{"compound": "C₈H₁₂O₄", "space_group": "P1̄", "system": "at 4 GPa", "method": "r2SCAN+D3(BJ)-ATM", "average electron effective mass [m0]": 3.35}
{"compound": "yttrium lutetium copper silicide (YLuCu₂Si₂)", "space_group": "P6̄m2", "method": "PET-OMat-S (machine-learned potential)", "elastic stiffness c44 [GPa]": 67.25, "isotropic Poisson ratio (VRH)": 0.234, "longitudinal sound speed in the polycrystalline material [km s⁻¹]": 5.083, "speed of sound (shear waves, polycrystal) [km s⁻¹]": 2.993, "θD from elastic constants [K]": 376.8}
{"compound": "intermetallic Y₄Ag₃Zn", "space_group": "P4/mmm", "system": "+1% biaxial strain in the (001) plane", "method": "PET-MAD-S 1.6 (machine-learned potential)", "elastic strain energy [meV per atom]": 1.393, "avg. in-plane stress (+ = tension) [GPa]": 0.938}
{"compound": "CuGeO₃ (copper germanate)", "space_group": "P2₁/c", "system": "+3% biaxial strain in the (001) plane", "method": "r2SCAN meta-GGA", "longest O bond length in the first coordination shell [Å]": 2.203, "lattice strain Δd/d0 of the (001) planes [%]": -2.400}
{"compound": "B₅PAs₂Sb₂", "space_group": "I4̄m2", "method": "rSCAN", "formation energy [eV atom⁻¹]": 0.1}
{"compound": "TiNiAgAl", "space_group": "F-43m", "method": "HSE06 hybrid DFT", "B0 [GPa]": 137}
{"compound": "Sn5C4Si", "space_group": "Cm", "method": "SevenNet-0 (machine-learned potential)", "volume per atom [Å3/atom]": 19}
{"compound": "ordered In₀.₂Ga₀.₈P", "space_group": "Cm", "method": "DFT (PBEsol)", "formation energy [eV atom⁻¹]": -0.4}
{"compound": "Y₂H₂BrI₃", "space_group": "P3̄m1", "system": "P-3m1 order with 20% unlike pairs", "method": "HSE06+D3", "relative energy vs. the P3m1 ordering with 20% heteroatomic pairs [meV per atom]": 0.075}
{"compound": "calcium potassium iodide (CaK₂I₄)", "space_group": "C2/m", "method": "HSE06 hybrid DFT", "calculated lowest direct bandgap [eV]": 4.727, "directionally averaged hole effective mass (harmonic mean) [m0]": 0.906}
{"compound": "zircon-type lanthanum vanadate", "system": "+2% uniaxial strain along [100], other dimensions held", "method": "r2SCAN meta-GGA", "remark": "doubtful", "directionally averaged hole effective mass (harmonic mean) [m0]": 1.561}
{"compound": "intermetallic Sc₆FeZn₅", "space_group": "Immm", "method": "SG4", "calculated Eg [eV]": 0.0}